## amorphous HfO2 film surface with an areal OH density of 6.7/nm², reaction SiMe2(nOct)(NMe2) → SiMe2(nOct)* + NMe2* (SiMe2(nOct)(NMe2) = (dimethylamino)dimethyl(octyl)silane), lateral cell area: 2.39 nm²
r2SCAN+rVV10 results
remark: one patch of a glass that a learned potential made; other bonds change too
d_Si-O (new bond, product state): 1.68 Å
d_N-Hf (new bond, product state): 2.14 Å